DFT results

Within r2SCAN meta-GGA, inverse spinel FeGa2O4 (Imma, #74) is found to have a magnetic moment of 0.00 Bohr magnetons per atom. Li2CoMnO4 (I-4m2, #119) was studied in PBE+U, where its magnetic moment equals 0.93 Bohr magnetons per atom. Within DFT (PBE), Co4Al3Fe (P4/mmm) (+2% biaxial strain in the (100) plane) is found to have a magnetic moment of 0.67 Bohr magnetons per atom. Within DFT-LDA, L12 Ni3Mn is found to have a magnetic moment of 1.03 Bohr magnetons per atom. Experimentally, Ni3Mn (Pm-3m) has a saturation moment per atom of 1.1 μB (Cu3Au type, 0 K, ordered). RuIrCo2 (C2/m, #12) (uniaxially strained by +1.6% along [010]) was studied in DFT (PBE) (remark: doubtful), where its magnetic moment equals 0.66 Bohr magnetons per atom. Within DFT (PBE), gamma′-trinickel aluminide is found to have a magnetic moment of 0.19 Bohr magnetons per atom. In experiments on it, the saturation moment per atom is 0.0575 μB (L12). CuZnO2 (P-4m2, #115) was studied in r2SCAN+rVV10, where its magnetic moment equals 0.25 Bohr magnetons per atom. Ni2AlFe (P4/mmm, #123) (same cell size and shape as Ni2MnFe) was studied in PW91, where its magnetic moment equals 0.83 Bohr magnetons per atom. Within revTPSS, CoAg (Cmmm, #65) is found to have a magnetic moment of 0.88 Bohr magnetons per atom. CdMn2GeO6 (P-3m1, #164) was studied in DFT (PBEsol), where its magnetic moment equals 0.69 Bohr magnetons per atom. Within DFT (PBEsol), MoCrBi4 (C2, #5) is found to have a magnetic moment of 0.00 Bohr magnetons per atom. Within SCAN, MnIr3 (Cmcm, #63) is found to have a magnetic moment of 0.00 Bohr magnetons per atom.